Calculated properties

Calculations on a (100) slab of Al4CoRu3 (approximately 8 Å thick, {110} in cubic notation, with copper replacing the outermost aluminum) with HSE06 yield an electronic density of states near the Fermi level (within about 0.2 eV) of 0.230 states/eV per atom, a spin polarization ratio near the Fermi energy of -15.91 % and a largest on-site spin moment of 2.030 μ_B.
Calculations on triclinic C3Cu2S3 (space group P-1, triclinic) with HSEsol yield an electronic density of states near the Fermi level (within about 0.4 eV) of 0.113 states/eV per atom.
With GGA-PBEsol, we obtain for tetragonal AgAl2Cu2 (space group P4/m, tetragonal) a calculated band gap of 0.00 eV.
Calculations on the (101) surface of Mn2GeSe4 (space group I-42m) (5.1 Å film) with MGGAC (remark: not the ground state) yield an E_vac − E_VBM of 6.02 eV.